DFT results

formula & space group & system & theory & remark & work function [eV] \\
\hline
BaIn₂Ir₄Sn₄(001) slab & I4̄2m & 9.6 Å thick film & DFT-r2SCAN & - & 4.45 \\
TaWS₂Se₂ & - & Br_Se (next to 1 Ta and 2 W) in a sheet, on 1 of 12 sublattice sites & DFT-HSE06 & doubtful & 5.90 \\
MgAg₃Ga₃(0001) slab & R3̄ & 10.4 Å thick film & OFR2 & - & 4.35 \\
V₄WRu(101) slab & P4/mmm & 11.3 Å thick film & vdW-DF3-opt1 & - & 4.06 \\
MgHfZn₂(110) slab & Fm3̄m & 6.9 Å thick film & DFT-PBEsol & - & 4.48 \\
La₂PdAgGe₂(112̄0) slab & P6̄m2 & 6.6 Å thick film & DFT-PBEsol & - & 3.81 \\
Mo2ReS5Te & Cm & sheet, 1 layer & r2SCAN+D3(BJ) & doubtful & 4.76 \\
SrPd2Bi & Pna21 & (010) surface, 9.7 Å film & DFT-PBEsol & - & 3.62 \\
Co₂PtNi₈(100) slab & C2/m & 18.4 Å thick film & DFT-PBEsol & - & 4.60 \\
HgGaTeI & - & Cd substituting for Ga in a sheet, 1 in 9 & DFT (LDA) & doubtful & 5.30 \\
HfCu₂In & - & (110) slab, thickness of about 9 Å, with substitution of the outermost Cu by Ni & DFT-HSE06 & - & 4.10 \\
Nb₈Au(101) slab & I4/mmm & 9.5 Å thick film & r2SCAN+SOC & - & 3.61 \\